{"formula": "Tl2SrGeI6", "sg": "R3", "xc": "r2SCAN+rVV10", "calculated VBM–CBM gap [eV]": 2.9}
{"formula": "KInAl2Cl8", "sg": "R-3", "xc": "DFT-HSE06", "calculated VBM–CBM gap [eV]": 5.2}
{"formula": "Na2LiMoCl6", "sg": "R3", "xc": "DFT-HSE06", "calculated VBM–CBM gap [eV]": 3.7}
{"formula": "RbAuS3", "sg": "C2/c", "xc": "DFT-HSE06", "calculated VBM–CBM gap [eV]": 2.8}